DFT results

* rhombohedral Rb$_2$AuH [R-3m]: DFT-PBEsol elastic Debye temperature 113.5 K
* rhombohedral CsRbK$_2$ZnSb$_2$ [R3m], on the lattice of CsRbK2ZnAs2: DFT-HSE06 mean distance to the nearest neighbour 3.071 Å, mean distance from the Sb site to its first shell of neighbours 2.424 Å
* Sc4In2YN7 [R3m]: r²SCAN+D3(BJ)-ATM energy of formation -1.54 eV/atom
* Al1 Au1 Ca1 Si2 [I-4m2]: DFT-HSE06 energy of formation -0.38 eV/atom
* trigonal VZrPtS$_6$ [P3m1]: r²SCAN+D3(BJ) energy of formation -1.11 eV/atom
* chalcopyrite magnesium silicon phosphide: PET-OMAD-S (machine-learned potential) shear modulus (Hill average) 30.97 GPa, Young's modulus (Hill average) 81.53 GPa, elastic constant C11 117.9 GPa, elastic constant C12 56.28 GPa, elastic constant C13 63.88 GPa, elastic constant C33 77.24 GPa
* orthorhombic Fe$_4$SbAs [Imma]: HSE03 calculated band gap 0.00 eV
* orthorhombic LaZrGe [Fmmm]: HSE12s density of states within about 0.4 eV of the Fermi level 1.114 states/eV per atom